Formula	System	Theory	Remark	Result
interstitial O near the a-Al2O3/a-In3GaZn2O8 interface	on the a-Al2O3 side, 1.5 Å from interface 2, bonds: 2 O at charge +2, 2 Al and 1 Ga at charge -2	HSE06	one site in one model; the defect moves or rebonds away from this site; its depth differs with its charge	integrated spin density in charge state -2 0.00 μB; nearest-neighbour distance of the O atom (O–Al), q = -2 1.740 Å; Q(O) from IAO analysis, charge state -2 -0.86 e
gaseous BMe3(NCMe)	name: (acetonitrile)trimethylboron	G0W0@ωB97X-D3(BJ)//ωB97X-D3(BJ)	not checked against measurements	vertical ionization energy from occupied level 10 (counted from the HOMO, degenerate levels as one) 20.8 eV; vertical ionization energy from occupied level 11 (counted from the HOMO, degenerate levels as one) 22.2 eV; vertical ionization energy from occupied level 12 (counted from the HOMO, degenerate levels as one) 26.0 eV; vertical ionization energy from occupied level 13 (counted from the HOMO, degenerate levels as one) 30.4 eV